According to PBEsol, Tl4InGa3Se8 (space group P-42m, #111) has an effective mass of electrons of 0.36 m0.
At the PBEsol level, CuPt-ordered In2PAs(11-20) (space group R3m, #160) (slab thickness = 6.3 Å) shows an electron affinity χ of 4.64 eV.
At the PBE level, a (110) film of FeRh (about 11 Å thick, with Mg for the outermost Fe) shows a vacuum work function of 4.18 eV.
At the revPBE level, fcc Co(001) (slab thickness = 8.8 Å) shows a vacuum work function of 4.03 eV. Experiment gives Co (fcc, Fm-3m) a work function of 5 eV.